Computed values

When Al(N(CH3)2)2* → Al(N(CH3)2)* + N(CH3)2* on Al-terminated Ni2Al3(10-11) is calculated with harmonic transition-state theory on optB88-vdW//rev-vdW-DF2 (remark: the same calculation in rev-vdW-DF2 missed its lab check on barriers), the log10 k_f(200 °C) in s⁻¹ is 7.1, the log10 k_f(300 °C) in s⁻¹ is 8.3, the log10 k_f(400 °C) in s⁻¹ is 9.2 and the base-10 logarithm of the per-site reverse rate constant in s⁻¹ at 300 °C and unit coverages is 6.8.

We ran harmonic transition-state theory on rev-vdW-DF2 on the reaction Ru(Cp)* + H* → Ru* + CpH* on Ru(10-15) (remark: this method missed its lab check on barriers; an adsorbate's ring lies on the surface, and has nearly left its metal; the saddle is only one stage's, and another may be higher; the barrier may be far too high, as the path may not begin at the reactant's lowest pose; DFT didn't follow the whole path) and found that its log10 k_fwd (s⁻¹ per site, unit coverages) at 200 °C is -3.9, its log10 k_fwd (s⁻¹ per site, unit coverages) at 300 °C is -1.0 and its log10 k_fwd (s⁻¹ per site, unit coverages) at 400 °C is 1.1.

We ran harmonic transition-state theory on RPBE//rev-vdW-DF2 on the elementary step SiH3N(CH3)2* → N(CH3)2* + SiH3* on the Si-terminated tetragonal MoSi2(112) slab bearing 14.5 F per nm² (slab cell with a surface area of 1.24 nm²) (remark: the surface itself rearranges; the layer has a lower arrangement that the search missed; the barrier may be too high, as the path starts above the reactants' lowest state; the layer rearranges into a higher form than its reference, and a lower one may exist; may include a further rebuilding of the surface; may be too fast, as any rise to the separated fragments isn't counted; the reactant is unbound in this method, so this means little) and found that its log10 k_f(200 °C) in s⁻¹ is -29.5, its log10 k_f(300 °C) in s⁻¹ is -22.3 and its log10 k_f(400 °C) in s⁻¹ is -17.3.

We ran harmonic transition-state theory on RPBE//rev-vdW-DF2 on the elementary step CH3C(CH2)NH2* → CH3C(CH)NH2* + H* on the Al/Cu-terminated θ-CuAl2(101) surface and found that its log10 k_f(200 °C) in s⁻¹ is 2.3, its log10 k_f(300 °C) in s⁻¹ is 4.3, its log10 k_f(400 °C) in s⁻¹ is 5.6, its base-10 logarithm of the per-site reverse rate constant in s⁻¹ at 300 °C and unit coverages is 5.6 and its log10 of the reactive sticking probability at 300 °C is -11.0.

When the reaction Si3H8* → SiH3SiH2SiH2* + H* on Si-terminated PtSi(011) (axes b < a < c) precovered with 4.4 PF3 per nm² (slab cell with a surface area of 1.58 nm²) is calculated with harmonic transition-state theory on rev-vdW-DF2 (remark: this method missed its lab check on clean surfaces' barriers; the layer has a lower arrangement that the search missed; the search may have missed a lower arrangement of the layer; the saddle is mainly another motion than the bond's breaking), the log10 k_f(200 °C) in s⁻¹ is 6.2, the log10 k_f(300 °C) in s⁻¹ is 7.0, the log10 k_f(400 °C) in s⁻¹ is 7.5 and the decadic logarithm of the reactive sticking coefficient at 300 °C in the absence of blocking by the layer is -5.4.

When the reaction Rh(EtCp)(cod)* → Rh(EtCp)* + cod* on Rh(211) precovered with 11.2 H per nm² (1.78 nm² cell, cod: 1,5-cyclooctadiene) is calculated with harmonic transition-state theory on rev-vdW-DF2 (remark: this method missed its lab check on clean surfaces' barriers; an adsorbate's ring lies on the surface, and has nearly left its metal; the barrier may be too high, as the path starts above the reactants' lowest state; a lower path, on which other bonds change too, may exist; DFT didn't follow the whole path; may be too fast, as any rise to the separated fragments isn't counted), the log10 k_f(200 °C) in s⁻¹ is -2.3, the log10 k_f(300 °C) in s⁻¹ is 0.4 and the log10 k_f(400 °C) in s⁻¹ is 2.3.

We ran harmonic transition-state theory on optB88-vdW//rev-vdW-DF2 on loss of one H atom from adsorbed CH2C(CH2)NH2 to the surface, forming CH2C(CH2)NH* and H*, on Al-terminated NiAl(100) (remark: the same calculation in rev-vdW-DF2 missed its lab check on barriers) and found that its log10 k_f(200 °C) in s⁻¹ is 5.4, its log10 k_f(300 °C) in s⁻¹ is 6.7, its log10 k_f(400 °C) in s⁻¹ is 7.5 and its base-10 logarithm of the per-site reverse rate constant in s⁻¹ at 300 °C and unit coverages is -4.2.

We ran harmonic transition-state theory on r2SCAN+rVV10//rev-vdW-DF2 on the reaction TaCl* → Ta* + Cl* on Al-terminated Al3Ta(110) precovered with 8.6 C per nm² (1.4 nm² cell) (remark: the same calculation in rev-vdW-DF2 missed its lab check on clean surfaces' barriers; the surface itself rearranges; the layer has a lower arrangement that the search missed; the saddle has no imaginary mode on a rigid slab; may include a further rebuilding of the surface) and found that its log10 k_f(200 °C) in s⁻¹ is 1.0, its log10 k_f(300 °C) in s⁻¹ is 3.0 and its log10 k_f(400 °C) in s⁻¹ is 4.3.

When the reaction MoH2(EtCp)2* → MoH2(EtCp)* + (EtCp)* on Mo(110) precovered with 1.7 (EtCp) per nm² (slab cell with a surface area of 1.75 nm²) is calculated with harmonic transition-state theory on optB88-vdW//rev-vdW-DF2 (remark: the same calculation in rev-vdW-DF2 missed its lab check on clean surfaces' barriers; an adsorbate's ring lies on the surface, and has nearly left its metal; only an estimate, as no saddle converged; may be too fast, as any rise to the separated fragments isn't counted), the log10 k_f(200 °C) in s⁻¹ is 5.2, the log10 k_f(300 °C) in s⁻¹ is 6.5 and the log10 k_f(400 °C) in s⁻¹ is 7.4.

We ran harmonic transition-state theory on r2SCAN+rVV10//rev-vdW-DF2 on dissociation of adsorbed BH2OC(CH3)(CHC(CH3)(O)) into acac* and BH2* on Ir(100) (acac: acetylacetonate) (remark: the same calculation in rev-vdW-DF2 missed its lab check on barriers; a bond is so stretched that an adsorbate may be little more than its pieces; a lower, chelated state may have been missed; the barrier may be far too high, as the path may not begin at the reactant's lowest pose; a reactant or product has no intact minimum; further bonds break past the saddle) and found that its log10 k_f(200 °C) in s⁻¹ is -0.7, its log10 k_f(300 °C) in s⁻¹ is 1.8 and its log10 k_f(400 °C) in s⁻¹ is 3.5.

When the reaction ZrF4* → ZrF3* + F* on Al-terminated D023-ZrAl3(110) is calculated with harmonic transition-state theory on RPBE//rev-vdW-DF2, the log10 k_f(200 °C) in s⁻¹ is 5.1, the log10 k_f(300 °C) in s⁻¹ is 6.7, the log10 k_f(400 °C) in s⁻¹ is 7.7, the base-10 logarithm of the per-site reverse rate constant in s⁻¹ at 300 °C and unit coverages is 10.4 and the log10 of the reactive sticking probability at 300 °C is -2.3.

We ran harmonic transition-state theory on rev-vdW-DF2 on H loss from SiHBr2* to give SiBr2* and H* on the Si-terminated (210) facet of HfSi (axis convention b < c < a) (remark: this method missed its lab check on barriers) and found that its log10 k_f(200 °C) in s⁻¹ is 5.0, its log10 k_f(300 °C) in s⁻¹ is 6.5, its log10 k_f(400 °C) in s⁻¹ is 7.5 and its base-10 logarithm of the per-site reverse rate constant in s⁻¹ at 300 °C and unit coverages is 7.1.

When the surface reaction HCHO* → CH2* + O* over η2-CuAl(001) (Al/Cu termination, b < c < a setting) is calculated with harmonic transition-state theory on rev-vdW-DF2 (remark: this method missed its lab check on barriers), the log10 k_f(200 °C) in s⁻¹ is 3.6, the log10 k_f(300 °C) in s⁻¹ is 5.3, the log10 k_f(400 °C) in s⁻¹ is 6.5, the base-10 logarithm of the per-site reverse rate constant in s⁻¹ at 300 °C and unit coverages is -1.7 and the log10 of the reactive sticking probability at 300 °C is 0.0.

When SiH2Cl2* dissociation to SiH2Cl* and Cl* on the Co/Si-terminated CoSi(100) surface with 13.7 preadsorbed Si atoms per nm² (slab cell with a surface area of 1.17 nm²) is calculated with harmonic transition-state theory on RPBE//rev-vdW-DF2 (remark: the reactant is unbound in this method, so this means little), the log10 k_f(200 °C) in s⁻¹ is 4.2, the log10 k_f(300 °C) in s⁻¹ is 5.6 and the log10 k_f(400 °C) in s⁻¹ is 6.5.

When the reaction SiH2Cl2* → SiHCl2* + H* on Si-terminated MnP-type RhSi(011) (axes b < a < c) precovered with 8.8 Cl per nm² (slab cell with a surface area of 1.58 nm²) is calculated with harmonic transition-state theory on RPBE//rev-vdW-DF2 (remark: the reactant is unbound in this method, so this means little), the log10 k_f(200 °C) in s⁻¹ is -8.9, the log10 k_f(300 °C) in s⁻¹ is -5.4 and the log10 k_f(400 °C) in s⁻¹ is -2.9.

When CHCCHCC* → CHCC* + CHC* on the (110) face of CoAl, Al/Co-terminated, with 6.6 O nm⁻² preadsorbed (slab cell with a surface area of 0.91 nm²) is calculated with harmonic transition-state theory on r2SCAN+rVV10//rev-vdW-DF2 (remark: the same calculation in rev-vdW-DF2 missed its lab check on clean surfaces' barriers; the layer rearranges into a higher form than its reference, and a lower one may exist; the energy of spin polarization is rev-vdW-DF2's; the barrier may be far too high, as the top wasn't joined to the reactant; no saddle, as the path falls straight to the products; the slab's lower magnetic state isn't used), the log10 k_f(200 °C) in s⁻¹ is -1.9, the log10 k_f(300 °C) in s⁻¹ is 0.8 and the log10 k_f(400 °C) in s⁻¹ is 2.8.

We ran harmonic transition-state theory on optB88-vdW//rev-vdW-DF2 on cyclo[CH2CH2CH2CH2CH]_ads → cyclo[CH2CH2CH2CHCH]_ads + H_ads at the Hf/N-terminated HfN(100) surface (remark: the same calculation in rev-vdW-DF2 missed its lab check on barriers) and found that its log10 k_f(200 °C) in s⁻¹ is 3.8, its log10 k_f(300 °C) in s⁻¹ is 5.4, its log10 k_f(400 °C) in s⁻¹ is 6.6 and its base-10 logarithm of the per-site reverse rate constant in s⁻¹ at 300 °C and unit coverages is 4.7.

When the reaction TiCl4* + SiH3* → TiCl3* + SiH3Cl* on Si/Ti-terminated Ti5Si3(0001) is calculated with harmonic transition-state theory on r2SCAN+rVV10//rev-vdW-DF2 (remark: the same calculation in rev-vdW-DF2 missed its lab check on barriers; run without spin, with rev-vdW-DF2's change with spin added; the program warned about an electronic state; a much lower path may exist; only an estimate, as no saddle converged; further bonds break past the saddle), the log10 k_fwd (s⁻¹ per site, unit coverages) at 200 °C is -21.3, the log10 k_fwd (s⁻¹ per site, unit coverages) at 300 °C is -15.1, the log10 k_fwd (s⁻¹ per site, unit coverages) at 400 °C is -10.8 and the base-10 logarithm of the per-site reverse rate constant in s⁻¹ at 300 °C and unit coverages is -22.3.

We ran harmonic transition-state theory on rev-vdW-DF2 on the reaction Pt(CO)* → Pt* + CO* on Pt(111) (remark: this method missed its lab check on barriers) and found that its log10 k_f(200 °C) in s⁻¹ is 6.5, its log10 k_f(300 °C) in s⁻¹ is 7.5, its log10 k_f(400 °C) in s⁻¹ is 8.3 and its base-10 logarithm of the per-site reverse rate constant in s⁻¹ at 300 °C and unit coverages is 10.4.

When the transfer of one chlorine atom from Al(CH3)2Cl* to the surface, leaving Al(CH3)2*, on Al/Ir-terminated IrAl(110) at an initial coverage of 3.9 Al* per nm² (slab cell with a surface area of 1.02 nm²) is calculated with harmonic transition-state theory on optB88-vdW//rev-vdW-DF2 (remark: the same calculation in rev-vdW-DF2 missed its lab check on clean surfaces' barriers; it may split as it lands; may be too fast, as any rise to the separated fragments isn't counted), the log10 k_f(200 °C) in s⁻¹ is 9.3, the log10 k_f(300 °C) in s⁻¹ is 10.0 and the log10 k_f(400 °C) in s⁻¹ is 10.5.

We ran harmonic transition-state theory on rev-vdW-DF2 on SiH2I2* → SiH2I* + I* over Si-terminated tetragonal WSi2(112) in the presence of 4.0 N(CH3)2 per nm² (slab cell with a surface area of 1.24 nm²) (remark: this method missed its lab check on clean surfaces' barriers; the barrier may be too high, as the path starts above the reactants' lowest state; the saddle has no imaginary mode on a rigid slab; the layer rearranges into a higher form than its reference, and a lower one may exist) and found that its log10 k_f(200 °C) in s⁻¹ is 3.5, its log10 k_f(300 °C) in s⁻¹ is 5.0, its log10 k_f(400 °C) in s⁻¹ is 6.0, its base-10 logarithm of the per-site reverse rate constant in s⁻¹ at 300 °C and unit coverages is -2.4 and its decadic logarithm of the reactive sticking coefficient at 300 °C in the absence of blocking by the layer is -8.9.

We ran harmonic transition-state theory on r2SCAN+rVV10//rev-vdW-DF2 on cyclo[C(CH2CH3)(SiCl3)CHCHCHCH]* + * → cyclo[C(CH2CH3)(SiCl2)CHCHCHCH]* + Cl* on Ni/Si-terminated NiSi(010), Miller indices referred to axes with b < a < c (remark: the same calculation in rev-vdW-DF2 missed its lab check on barriers) and found that its log10 k_f(200 °C) in s⁻¹ is -3.0, its log10 k_f(300 °C) in s⁻¹ is -0.2, its log10 k_f(400 °C) in s⁻¹ is 1.8, its base-10 logarithm of the per-site reverse rate constant in s⁻¹ at 300 °C and unit coverages is -12.0 and its log10 of the reactive sticking probability at 300 °C is 0.0.

We ran harmonic transition-state theory on r2SCAN+rVV10//rev-vdW-DF2 on the elementary step MoNBr3* → MoBr3* + N* over Mo/N-terminated β-Mo2N(001) (remark: the same calculation in rev-vdW-DF2 missed its lab check on barriers; the barrier may be far too high, as the path may not begin at the reactant's lowest pose; a reactant or product has no intact minimum; further bonds break past the saddle) and found that its log10 k_f(200 °C) in s⁻¹ is -1.0, its log10 k_f(300 °C) in s⁻¹ is 1.4 and its log10 k_f(400 °C) in s⁻¹ is 3.1.

We ran harmonic transition-state theory on RPBE//rev-vdW-DF2 on the reaction Ta(NH2)(Cp)* + H* → Ta(NH2)* + CpH* on N-terminated ε-TaN(10-11) (remark: the surface itself rearranges; a much lower path may exist; the path's real top is probably higher; only an estimate, as no saddle converged) and found that its log10 k_fwd (s⁻¹ per site, unit coverages) at 200 °C is -18.4, its log10 k_fwd (s⁻¹ per site, unit coverages) at 300 °C is -12.8, its log10 k_fwd (s⁻¹ per site, unit coverages) at 400 °C is -8.9 and its base-10 logarithm of the per-site reverse rate constant in s⁻¹ at 300 °C and unit coverages is 2.6.

When the reaction Ru(acac)2(CO)2* → Ru(CH3C(O)CC(CH3)O)(acac)(CO)2* + H* on Al-terminated RuAl(100) precovered with 14.9 Al per nm² (1.61 nm² cell, acac: acetylacetonate) is calculated with harmonic transition-state theory on r2SCAN+rVV10//rev-vdW-DF2 (remark: the same calculation in rev-vdW-DF2 missed its lab check on clean surfaces' barriers; the program warned about an electronic state; an adsorbed state may be short-lived; the layer is metastable; may be too fast, as any rise to the separated fragments isn't counted), the log10 k_f(200 °C) in s⁻¹ is -1.3, the log10 k_f(300 °C) in s⁻¹ is 1.1 and the log10 k_f(400 °C) in s⁻¹ is 2.9.